Simulation summary

A Zn atom (neighbours O at 1.94, 1.96 and 2.08 Å; H at 1.58 Å; nearest metal Zn at 3.02 Å; 1.58 Å from the defect) at interstitial H (charge -1; as H on metal; nearest metals Zn at 1.6 Å, Zn at 1.7 Å, Zn at 3.0 Å, Ga at 3.1 Å and Zn at 3.2 Å) in InGaZnO4 in the amorphous phase was studied in r²SCAN (remark: not checked against measurements; a learned potential made the glass; usually not the lowest form at this charge; without the cell's charged background, about 0.2 eV higher per unit of positive charge; with the core hole its sign may differ), where its initial-state ΔBE(Zn 1s) vs. the Zn mean in the defect-free film equals 0.17 eV and its initial-state contribution to the Zn 1s binding energy shift, referenced to the same atom with no defect present equals -0.64 eV.